DFT results

Task: estimate the r²SCAN result for Al at the Si position adjacent to interstitial H in 4H-SiC (P6_3mc, no. 186) (4H polytype, charge 0, Cs symmetry, local vibrational mode: the highest of 4, mainly a stretch of C-H) (remark: rough, as the stretch pulls hard on its neighbours).
Answer: isotope shift of the harmonic wavenumber (D in place of the defect's H) -799.6 cm-1, harmonic H/D wavenumber ratio (D in place of the defect's H) 1.367 and isotope shift of the harmonic wavenumber (¹³C in place of ¹²C at a C 1.10 Å from the defect's H) -7.5 cm-1

Task: estimate the r²SCAN result for C at the O position adjacent to C at the O position in α-quartz SiO2 (charge -1, C1 symmetry, local vibrational mode: the 2nd highest of 2, shared by the defect's C and C, in a phonon gap) (remark: its lab check passed, but had no case like this).
Answer: isotope shift of the harmonic wavenumber (³⁰Si in place of ²⁸Si at a Si 1.80 Å from the defect's C) -4.3 cm-1

Task: estimate the r²SCAN result for C at the O position adjacent to Si at the Hf position in monoclinic HfO2 (P2_1/c, no. 14) (charge -2, at a 4-fold site of O, C1 symmetry, local vibrational mode: the 2nd highest of 2, shared by the defect's Si and C) (remark: its lab check passed, but had no case like this; may lie within the host's longitudinal optical band).
Answer: isotope shift of the harmonic wavenumber (³⁰Si in place of ²⁸Si at the defect's Si) -3.9 cm-1, isotope shift of the harmonic wavenumber (¹³C in place of ¹²C at the defect's C) -21.1 cm-1 and isotope shift of the harmonic wavenumber (¹⁸O in place of ¹⁶O at an O 2.77 Å from the defect's C) -1.9 cm-1

Task: estimate the r²SCAN result for a substitutional Bi impurity adjacent to interstitial H in Si (charge 0, C3v symmetry, local vibrational mode: the 2nd highest of 2, a bend or wag of H across its bond to Si, 2-fold degenerate).
Answer: isotope shift of the harmonic wavenumber (D in place of the defect's H) -226.8 cm-1 and harmonic H/D wavenumber ratio (D in place of the defect's H) 1.397

Q: What does r²SCAN give for N at the O position adjacent to N at the O position in InGaZnO4 (P2/m, no. 10) (Ga and Zn ordered in rows, charge +1, Ci but nearly C2h symmetry, local vibrational mode: the 2nd highest of 3 found about its light atoms) (remark: its lab check passed, but had no case like this; the defect has a further local mode, which wasn't calculated)?
A: The isotope shift of the harmonic wavenumber (¹⁵N in place of ¹⁴N at both of the defect's N) is -14.1 cm-1.

Q: What does r²SCAN give for a vacant Si site adjacent to interstitial O in β-Si3N4 (charge +3, C1 symmetry, local vibrational mode: the only one, mostly of atoms other than the defect's O)?
A: The isotope shift of the harmonic wavenumber (¹⁵N in place of ¹⁴N at an N 1.39 Å from the defect's O) is -22.5 cm-1.

Task: estimate the r²SCAN result for Li at the Zn position adjacent to interstitial H in ZnO (charge 0, C3v symmetry, local vibrational mode: the 4th highest of 5, in a phonon gap) (remark: its lab check passed, but had no case like this).
Answer: isotope shift of the harmonic wavenumber (D in place of the defect's H) -5.2 cm-1, harmonic H/D wavenumber ratio (D in place of the defect's H) 1.016, isotope shift of the harmonic wavenumber (⁶Li in place of ⁷Li at the defect's Li) 2.5 cm-1 and isotope shift of the harmonic wavenumber (¹⁸O in place of ¹⁶O at an O 0.97 Å from the defect's H) -10.5 cm-1

Q: What does r²SCAN give for B on Ga's site next to a vacancy of Ga in wurtzite GaN (P63mc) (charge -3, C1 symmetry, local vibrational mode: the 6th highest of 6 found about its light atoms, in a phonon gap) (remark: its lab check passed, but had no case like this; the defect has a further local mode, which wasn't calculated; further local modes may be missing)?
A: The isotope shift of the harmonic wavenumber (¹⁰B in place of ¹¹B at the defect's B) is 4.7 cm-1 and the isotope shift of the harmonic wavenumber (¹⁵N in place of ¹⁴N at an N 1.73 Å from the defect's B) is -6.4 cm-1.